First-principles data

According to harmonic transition-state theory on RPBE//rev-vdW-DF2, the elementary step cyclo[C(CH₂CH₃)CH₂CH₂CH₂CH₂]* → cyclo[C(CH₂CH₃)CH₂CH₂CH₂CH]* + H* on the Ni/Si-terminated NiSi(111) surface has a log10 k_fwd (s⁻¹) at 200 °C of -1.4, a log10 k_fwd (s⁻¹) at 300 °C of 1.1, a log10 k_fwd (s⁻¹) at 400 °C of 2.8 and a log10 of the reverse reaction rate per site in s⁻¹ at unit coverages and 300 °C of -0.9.

According to RPBE-D3//r2SCAN+rVV10, vinyltrimethylsilane adsorbed on α-cristobalite SiO2(101) with 4.9 single silanols per nm² (0.61 intact molecules per nm²) (remark: the same calculation in r2SCAN+rVV10 missed its lab check) has an energy of adsorption, negative when adsorption is favorable of -0.61 eV.

According to DFT-PBEsol, the Cl_N substitutional defect in the TiN(001)/m-ZrO₂(010)/TiN(001) heterostructure with 5.5 O/nm² in excess (electrode termination layer at interface 1, number of Ti neighbours = 5, sheet density 9.2×10¹³/cm²) (remark: one site in one model) has a charge state of the Cl atom by Bader charge partitioning of -0.72 e.

At the DFT-HSE06 level, Zr on C's site in 3C-SiC (F-43m) (with the pure elements as reservoirs) (remark: a hybrid suits this metal reservoir poorly; not checked against measurements) shows an E_form (E_F at midgap) of 8.23 eV, a favoured charge state with the Fermi energy at the middle of the band gap of 2 e, a ΔE_f(q = +4) with the Fermi energy at the VBM of 5.45 eV, a ΔE_f(q = +3) with the Fermi energy at the VBM of 5.56 eV, a ΔE_f(q = +2) with the Fermi energy at the VBM of 6.00 eV and a ΔE_f(q = +1) with the Fermi energy at the VBM of 7.44 eV.

At the DFT-PBEsol level, D0a TaNi₃ (crystal structure from r2SCAN, cell edges a, c, b in order of increasing length) shows a ρ₀λ product along a (constant mean free path approximation) of 11.8 ×10⁻¹⁶ Ω m², a (ρ₀λ)_b, constant mean free path of 10.1 ×10⁻¹⁶ Ω m², a c-axis ρ₀λ figure of merit in the constant-mean-free-path approximation of 23.9 ×10⁻¹⁶ Ω m² and a product of bulk resistivity and electron mean free path ρ_0λ (constant λ, conductivity averaged over directions) of 13.3 ×10⁻¹⁶ Ω m².

According to transition-state theory on rev-vdW-DF2//r2SCAN+rVV10, the reaction Ru(tmm)(CO)3 → Ru(tmm)(CO)2* + CO (Ru(tmm)(CO)3 = tricarbonyl(trimethylenemethane)ruthenium) at a full inhibitor layer of (dimethylamino)trimethylsilane (bound by SiMe3(NMe2) + H* → SiC3H9* + C2H7N; 3.9 per nm²), less one molecule per cell, on a-Ta₂O₅ slab with 4.7 surface OH per nm² (at a gas pressure of 10 Pa, in a 1.27 nm² simulation cell) (remark: not checked against measurements; one patch of a glass that a learned potential made; the slab has a lower form; with estimated vibrations) has an Arrhenius activation energy of the reaction from the adsorbed state at 250 °C of 2.18 eV, a lg(k/s⁻¹) for the reaction starting from the adsorbed state, 250 °C of -8.2, a log10 of the rate constant of the reverse reaction in s⁻¹ at 250 °C of 10.8 and a base-10 logarithm of the reactive sticking coefficient, 250 °C of -22.4.

At the ωB97M-V//ωB97X-D3(BJ) level, the gas-phase dissociation TaCl5(NH3)⁻ → TaCl4(NH3)⁻ + Cl (remark: not checked against measurements) shows a dissociation energy at 0 K of 4.44 eV.

At the DFT-HSE06 level, interstitial-type O defect near the boundary of non-crystalline HfO₂ on non-crystalline In₃GaZn₂O₈ (5.8 Å into the amorphous In3GaZn2O8 from interface 2, bonded to 1 O at charge +2, bonded to 1 Ga + 2 In + 1 Zn at charge -2) (remark: one site in one model; the defect moves or rebonds away from this site) shows a total spin magnetic moment (q = +1) of 1 Bohr magnetons, a minimum bond length at the O atom (O–Ga bond), charge state +1 of 1.941 Å, a net atomic charge on the O atom from IAO population analysis, charge state +1 of -0.91 e and a max. Hirshfeld spin per atom (O, q = +1) of 0.47 Bohr magnetons.

At the ωB97M-V/SMD//B3LYP-D4 level, the Si-O bond-breaking step in wet etching of low-k SiCOH (modeled by the Si(OSiH₃)₂(CH₃)-OSiH₃ cluster) by aqueous NH₂O⁻ (3 added explicit waters, c(etchant) = 1 mol/L, along the associative path) (remark: this method missed its lab check) shows an effective activation Gibbs energy at 25 °C (maximum rise above the lowest preceding minimum, reactants included) of 42.8 kJ mol⁻¹, a log10 of the Eyring rate constant per bond (s⁻¹) at 25 °C and 1 M etchant of 5.3 and a decimal logarithm of the second-order Eyring rate coefficient per bond in dm³ mol⁻¹ s⁻¹ at 25 °C and infinite dilution of 5.3.

At the detailed balance with unit sticking on optB88-vdW//rev-vdW-DF2 level, the H₂ adsorbate on Pt(111) (remark: the same calculation in rev-vdW-DF2 missed its lab check on binding energies) shows a lg(k_des/s⁻¹) at T = 200 °C of 11.5, a lg(k_des/s⁻¹) at T = 300 °C of 11.5 and a lg(k_des/s⁻¹) at T = 400 °C of 11.4.

At the r2SCAN+rVV10//rev-vdW-DF2 level, SiHBr adsorbed on Si-terminated ZrSi2(021) (axes c < a < b) (remark: the same calculation in rev-vdW-DF2 missed its lab check) shows a formation energy (gas-phase references: SiH₄, HBr, H₂) of -1.82 eV.

According to r2SCAN+rVV10, the reaction OH(surface) + 1/2 Cl2(g) → Cl(surface) + 1/2 O2(g) + 1/2 H2(g) on GaN(0001) with 75% of the surface Ga atoms terminated by OH and 25% by H₂O, after replacement of 8.6 OH/nm² with Cl (1.05 nm² surface cell) (remark: not checked against measurements; a rebuilt layer, which a real surface needn't reach; the polar slab has an unscreened field; the starting surface has a lower form) has an average ΔE of reaction over the coverage range from zero to the present coverage of 1.26 eV.

At the DFT-PBEsol level, perovskite SrTiO₃:Sn (2 Sn_Ti per 8 f.u.) (one quasi-random cell, stress-free, space group Cc) (remark: not checked against measurements) shows a lowest zone-center optical phonon frequency of the 40-atom cell without LO-TO splitting of 40 cm-1 and a frequency of the hardest optical Γ mode in the 40-atom cell with no LO-TO correction of 797 cm-1.

At the r2SCAN+rVV10 level, the reaction Si-O + H2O → Si-OH + H-O of one molecule with one Si-O bond in P-doped silica glass (PSG, atomic P/Si = 1/8, Si₃₂P₄O₇₄ supercell) (final state, one representative site with initial d(Si–O) = 1.62 Å and ∠Si–O–Si = 148°, attacked Si neighbors 4 O, leaving O neighbors 2 Si) (remark: the glass is a bond-switching model) shows a Bader charge on the attacked Si atom of 3.26 e, a Bader charge of the leaving oxygen of -1.46 e, an atoms-in-molecules (AIM) net charge of the molecule's oxygen of -1.49 e and a Bader charge q(H) of the transferred atom of 0.66 e.

According to rev-vdW-DF2, the CH₂F₂/C54-TiSi₂(001) adsorption system with a bare substrate (0.64 intact molecules per nm²) (remark: the thin slab distorts; the surface is metastable, as it has a lower form) has a shortest bond from adsorbate F to surface Ti of 2.25 Å.

At the CCSD(T)//ωB97X-D3(BJ) level, gaseous BCl2(NH2) (name: aminodichloroborane) (remark: not checked against measurements) shows an adiabatic ionization potential of 10.64 eV.

At the LAK on r2SCAN geometries level, an O atom (bonded to 1 Ga and 2 Zn; 3.58 Å from the defect) at an O vacancy holding two H (charge +2; as one H on metal and a hydroxyl; the missing O was bonded to 2 In and 1 Ga; nearest metals Ga at 1.9 Å, In at 2.1 Å, In at 2.2 Å, Ga at 3.2 Å and Ga at 3.2 Å) in amorphous In-Ga-Zn oxide (In:Ga:Zn = 1:3:2) (remark: such values missed their lab check; a learned potential made the glass) shows a NQCC C_Q for ¹⁷O of 4.85 MHz.

According to r2SCAN ΔSCF on r2SCAN+rVV10 geometries, an N atom (in C6H18N3Zr; bonded to 2 C and Zr; accepting an H bond from N; one of 3 alike) of the adsorbed product of the step N-H* + Zr(NMe2)4 → N-Zr(NMe2)3* + HNMe2 on β-Si₃N₄(0001) surface with 6.0 NH₂ and 6.0 NH groups per nm² (0.67 nm⁻² coverage) (remark: its lab check passed, but had no case like this; the product may have lower forms) has a N 1s binding energy (referenced to the vacuum level of the adsorbate-free surface, calibrated to one measured line) of 401.21 eV, a N 1s chemical shift referenced to the substrate's own N 1s line of 0.79 eV, a N 1s CLS in the initial-state approximation, relative to the substrate peak of 0.53 eV and a final-state relaxation term in BE(N 1s) − BE(substrate N 1s) of 0.26 eV.

At the rev-vdW-DF2 level, AlClI2 adsorbed on Al/Ir-terminated IrAl(110) shows a shortest Al–Ir bond length between adsorbate and surface of 2.40 Å, a shortest Al(adsorbate)–Al(surface) bond length of 3.13 Å, a shortest I–Ir bond length between adsorbate and surface of 2.77 Å, a shortest I–Al bond length between adsorbate and surface of 3.20 Å, a r(Al–Cl) within the adsorbate of 2.12 Å and a maximum Al-I bond length within the adsorbate of 2.93 Å.

At the HSE06 on r2SCAN geometries level, an In atom (bonded to 6 O; 3.53 Å from the defect) at interstitial H (charge -1; as H on metal; nearest metals In at 1.9 Å, Zn at 1.9 Å, Zn at 3.0 Å, In at 3.1 Å and In at 3.3 Å) in amorphous In-Ga-Zn-O (In:Ga:Zn = 5:1:6) (remark: such values missed their lab check, which had only other elements; a learned potential made the glass; usually not the lowest form at this charge) shows a nuclear quadrupole interaction constant C_Q(¹¹⁵In) of -138 MHz.

At the B2GP-PLYP-D3(BJ)//ωB97X-D3(BJ) level, the gas-phase dissociative electron attachment e⁻ + Nb(NtBu)Br2 → NbBr2 + NtBu⁻ (remark: not checked against measurements) shows a 0 K thermochemical threshold energy of 5.55 eV.

At the RPBE level, the Σ75 (7-51)[11-2] symmetric tilt grain boundary in fcc Ag (remark: not checked against measurements; a lower structure may exist) shows an ideal work of separation of 1.04 J m-2.

According to r2SCAN+rVV10//rev-vdW-DF2, CH₃F adsorbed on the (100) facet of RuAl with Al as the terminating layer (remark: the same calculation in rev-vdW-DF2 missed its lab check) has an E_ad (negative = bound) of -0.37 eV and a formation energy (gas-phase references: CH₄, HF, H₂) of 0.83 eV.

According to r2SCAN+rVV10//rev-vdW-DF2, an adlayer of atomic Sc on Sc/Si-terminated ScSi(010) (axes c < a < b) (surface cell area 1.16 nm²) (remark: not checked against measurements; at best metastable in rev-vdW-DF2; the program warned about an electronic state) has an adlayer formation energy per adsorbate at 12.0/nm², with bulk Sc as the reference state of 0.23 eV.